DFT results

O$_{2}$Si [P3$_{1}$21, #152] (low-quartz structure, tension ∥ [2$\bar{1}$$\bar{1}$0], all other σ$_{ij}$ = 0) was studied in DFT (r2SCAN), where its volume change at 30% tensile strain equals 13.6 % and its volume change at 32.5% tensile strain equals 14.4 %. the Ba$_{4}$Hf$_{3}$O$_{10}$ member of the Ruddlesden-Popper homologous series (unstressed I4/mmm phase, ideal Ruddlesden-Popper setting with a ≤ b) was studied in DFT (PBEsol) (remark: its symmetry isn't settled), where its unit-cell edge length a equals 4.158 Å, its b-axis length equals 4.158 Å, its c-axis lattice constant equals 29.940 Å and its V$_{f}$.u. equals 258.77 Å³. Within DFT (r2SCAN), an O atom (bonded to 3 In; 2.48 Å from the defect) at an O vacancy (charge +2; the missing O was bonded to 3 In and 1 Zn; nearest metals In at 2.4 Å, In at 2.4 Å, In at 2.4 Å, Zn at 2.9 Å and In at 3.2 Å) in non-crystalline In–Ga–Zn oxide with [In]:[Ga]:[Zn] = 3:1:2 (remark: such values missed their lab check; a learned potential made the glass) is found to have a ¹⁷O NMR quadrupolar coupling parameter C_Q of 6.58 MHz and an electric-field-gradient (EFG) asymmetry η of 0.23. Within DFT (r2SCAN), cleavage along a (111) plane doped with Se at Al sites in Al [Fm$\bar{3}$m, #225] (Se coverage 3.63 atoms nm⁻² or 1 per 4 primitive 1×1 cells, no net cell charge, cleavage through a 2.30 Å interlayer gap) is found to have an unrelaxed separation energy at an opening displacement of 2.2 Å of 1.086 J m-2 and an unrelaxed W$_{sep}$ at large separation of 1.237 J m-2. the surface reaction CCHCHC(C)CCHO_ads → CCHCHC(C)C_ads + HCO_ads over Ru(0001) was studied in rev-vdW-DF2, where its breaking C–C bond length in the transition state equals 1.94 Å, its magnitude of the imaginary frequency at the transition state in the rigid-slab approximation equals 347 1/cm, its net Bader charge of the adsorbate at the transition state equals -1.76 e and its ΔE$_{ZPE}$‡ for the forward reaction equals -0.08 eV. Within r2SCAN+rVV10, 1L MoSSe (S-Mo-Se, S side down) on 1L MoSe$_{2}$ in the AbA CbC configuration (stacking listed bottom to top, anions in uppercase, layers strained to a common in-plane lattice constant) (remark: not checked against measurements) is found to have a valence band maximum at the Γ point with respect to the top-surface vacuum level of -4.849 eV, a layer 1 character of the valence-band maximum (bottom layer = 1) of 57 %, a layer 2 character of the valence-band maximum (bottom layer = 1) of 43 %, a vacuum-aligned CBM at K (top-side vacuum reference) of -3.996 eV, a fraction of the CBM probability density in layer 1 from the bottom of 0.00 % and a fraction of the CBM probability density in layer 2 from the bottom of 100 %. the aqueous oxidation of the Si-Si bond of SiH(OSiH3)(SiH3)-SiH3 (a cluster model of silicon's native oxide) by HO2⁻ (stepwise oxidative pathway, 1 M etchant, 3 added explicit waters) was studied in ωB97M-V/SMD//B3LYP-D4 (remark: this method missed its lab check), where its maximum Gibbs energy rise from the reactants or any minimum to a later transition state at 25 °C equals 27.5 kJ mol⁻¹, its log10 of the pseudo-first-order Eyring rate constant per bond in s⁻¹ at 25 °C and 1 mol/L etchant equals 8.0 and its log_10 of the per-bond second-order Eyring rate constant (M⁻¹ s⁻¹) at 25 °C in the dilute limit equals 8.0. t-phase HfO$_{2}$ (space group P42/nmc) with 6.25 cation% Si (on a (001) polar-phase template at +2% epitaxial strain, in its own energetically favored orientation, one Hf$_{30}$Si$_{2}$O$_{64}$ quasirandom configuration) was studied in DFT (PBEsol) (remark: not checked against measurements; the tetragonal cell is distorted, and is tetragonal only on average), where its ⟨ε$_{∞}$⟩ equals 4.90. the gas-phase ion-pair formation e⁻ + TaEtCl2 → TaCl2⁻ + C2H5⁺ + e⁻ was studied in CCSD(T)//ωB97X-D3(BJ) (remark: not checked against measurements; a ground state's spin is unsure), where its thermodynamic threshold energy at 0 K equals 9.29 eV. A C atom (bonded to H, 2 C and Ru, and to Ti of the surface) of intact adsorbed (benzene)(1,3-cyclohexadiene)ruthenium on pristine TiN(100) (at a coverage of 0.86/nm²) was studied in r2SCAN+rVV10 (remark: partly dissociated, with a bond stretched by over 18%), where its carbon–hydrogen bond length equals 1.09 Å, its minimum bond distance r$_{min}$(C–C) equals 1.43 Å, its longest C-C bond distance equals 1.44 Å, its carbon–ruthenium bond length equals 2.15 Å, its interatomic distance of the C-Ti bond (adsorbate to substrate) equals 2.63 Å and its height above the topmost non-hydrogen atom of the adsorbate-free surface equals 2.5 Å. the polar Pca2₁ phase of HfO$_{2}$ with 3.12 cat.% La and 3.12 cat.% Nb (no applied stress, Hf$_{30}$LaNbO$_{64}$ quasirandom supercell (one configuration), homogeneous reversal via polar-spacer layer interchange) was studied in r2SCAN+rVV10 (remark: not checked against measurements; another path to the same state is lower), where its polarisation switching barrier equals 79.6 meV per formula unit. Interstitial copper at an intrinsic stacking fault on the (111) plane of AsIn [F$\bar{4}$3m, #216] (q = +1) was studied in PBEsol on rescaled r2SCAN geometries (VASP) (remark: not checked against measurements; uncertain by about 0.005 eV from the potential step across the fault), where its minimum segregation energy over sites in the planar fault, for the side of the polar fault on which the defect has the lower energy, negative if bound to the fault equals -0.015 eV. the aqueous cleavage of the Si-Si bond of SiH2(OH)-SiH2PH2 (a cluster model of phosphorus-doped silicon) by HF2⁻ (3 further explicit waters, etchant at 1 mol/L, associative path) was studied in ωB97M-V/SMD//B3LYP-D4 (remark: this method missed its lab check; in ωB97M-V/SMD it lies below a neighboring minimum, so is no barrier from that side), where its G(TS3, 3 H transfers) − ΣG(isolated reactants) at 25 °C equals 48.5 kJ mol⁻¹. the aqueous oxidation of the Si-Si bond of SiH(SiH3)2-SiH3 (a cluster model of silicon) by H2O2 with F⁻ (3 more explicit waters, c(etchant) = 1 mol/L, etchant preassembled, oxidation in multiple steps) was studied in LC-ωPBE-D3(BJ)/SMD//B3LYP-D4 (remark: this method missed its lab check; in ωB97M-V/SMD it lies below a neighboring minimum, so is no barrier from that side), where its free energy of TS1 with respect to the isolated reactants at 25 °C (Si–O formation with 2 H transfers) equals 72.0 kJ mol⁻¹. Lithium substituting for zinc next to fluorine substituting for oxygen in GaInO$_{4}$Zn [P2/m, #10] (Ga and Zn ordered in rows, charge +2, spin 1, on the O site with 3 In and 1 Zn at a mean 2.12 Å, about C1 symmetry, nucleus: F with 1 Li at 2.04 Å and 3 In at 2.29 to 2.33 Å, part of the defect, 2.79 Å from the atom with the most spin) was studied in PBEsol on HSE06 geometries (remark: in a test radical the isotropic part was over 25% off the all-electron value), where its isotropic ¹⁹F hyperfine coupling constant equals -3.78 MHz and its ¹⁹F axial hyperfine parameter (A∥ − a$_{iso}$)/2 equals -3.96 MHz. Within detailed balance with unit sticking on optB88-vdW//rev-vdW-DF2, WOCl$_{2}$ on tetragonal WSi$_{2}$(112) with Si termination (remark: the same calculation in rev-vdW-DF2 missed its lab check on binding energies; some starts fell apart, so it may be short-lived) is found to have a common logarithm of the desorption rate coefficient k$_{des}$ in s⁻¹ at 200 °C of -22.6, a common logarithm of the desorption rate coefficient k$_{des}$ in s⁻¹ at 300 °C of -15.4 and a common logarithm of the desorption rate coefficient k$_{des}$ in s⁻¹ at 400 °C of -10.4. Within r2SCAN with HSE06 band edges, interstitial O in 4H-SiC [P63mc] (in the growth that favours it most, with chemical potentials relative to the elements of -4.24 eV for O) (remark: a lower state may be missing; not checked against measurements) is found to have a defect formation energy at the valence band maximum (q = 0) of 5.45 eV, a defect formation energy at the valence band maximum (q = -1) of 8.90 eV, a defect formation energy at the valence band maximum (q = -2) of 10.40 eV and a defect formation energy E^f for a mid-gap Fermi level of 5.45 eV. Within rev-vdW-DF2, the elementary step CH$_{3}$OH* → CH$_{3}$O* + H* at the Ni/Si-terminated (111) surface of NiSi (remark: this method missed its lab check) is found to have an activation energy from the adsorbed reactant of 0.27 eV and a transition-state energy referenced to the vapor-phase reactant of -0.58 eV. Within DFT (PBEsol), polar orthorhombic (space group No. 29) ZrO$_{2}$ with Al on 6.25% of cation sites, compensating V_O on 1.56% and uncompensated V_O on 3.12% of O sites (zero stress, single Zr$_{30}$Al$_{2}$O$_{61}$ SQS, homogeneous polarization switching via Pbcm, O ions crossing the cation planes) (remark: the same calculation in r2SCAN+rVV10 missed its lab check; real films switch at far lower fields) is found to have an ideal coercive field from the steepest point of the switching energy profile, forward of 17.1 MV/cm and an intrinsic coercive field from max. dE/dP along the path, backward switching of 12.4 MV/cm. the decomposition of adsorbed SiH$_{2}$I$_{2}$ to adsorbed SiHI$_{2}$ and adsorbed H on the silicon-terminated (10$\bar{1}$1) face of hexagonal MoSi$_{2}$ was studied in RPBE//rev-vdW-DF2 (remark: the saddle is mainly another motion than the bond's breaking; further bonds break past the saddle), where its transition-state energy referenced to the vapor-phase reactant equals 0.55 eV. HfCl4 adsorbed on a full inhibitor layer of pivalic acid (bound by tBuCOOH + NH2* → C5H9O2* + NH3; 3.4 per nm²) on amorphous Si3N4 with 4.3 NH2 and 4.3 NH per nm² (1.16 nm² cell, gas at 10 Pa) was studied in transition-state theory on optB88-vdW//r2SCAN+rVV10 (remark: not checked against measurements; one patch of a glass that a learned potential made; the slab has a lower form; with estimated vibrations), where its log10 of the equilibrium fractional coverage of the molecular (non-dissociated) precursor state at 250 °C, ignoring its reactions equals -8.6. Within hybrid DFT (HSE06), interstitial H near the interface of Si3N4 on the polar faces of GaN (0.9 Å into the amorphous Si3N4 from interface 2, the N face, (000-1), of GaN against Si3N4, bonded to 1 N at charge +1, bonded to 1 Si at charge -1) (remark: one site in one model; a metastable level; this method missed its lab check) is found to have a position of the vertical 0 → -1 level above the top of the valence band of GaN of 1.96 eV, a reorganisation energy released in charge state -1 after vertical charge transition from 0 of 0.69 eV, a position of the vertical -1 → 0 level above the top of the valence band of GaN of 0.65 eV, a reorganisation energy released in charge state 0 after vertical charge transition from -1 of 0.61 eV and a configuration-coordinate difference ΔQ between the 0 and -1 charge states of 2.0 amu^½ Å. Within hybrid DFT (HSE06), gallium substituting for titanium in rutile O$_{2}$Ti [P4$_{2}$/mnm, #136] (charge 0, spin 1/2, about C1 symmetry, nucleus: O with 3 Ti at 1.92 to 2.01 Å, 2.74 Å from the atom with the most spin, mean of 2 alike) is found to have a ¹⁷O principal hyperfine coupling constant (smallest in magnitude) of 0.24 MHz, an intermediate-magnitude principal value of the ¹⁷O hyperfine tensor of 0.33 MHz, a ¹⁷O HFC principal value A$_{ii}$ (greatest in magnitude) of -9.77 MHz and a core contribution to the ¹⁷O Fermi contact term of 2.64 MHz. Within B2GP-PLYP-D3(BJ)//ωB97X-D3(BJ), the gas-phase dissociation Te(iPr)F → Te(iPr) + F (remark: not checked against measurements; a structure keeps a stray imaginary mode) is found to have a BDE(0 K) of 3.52 eV.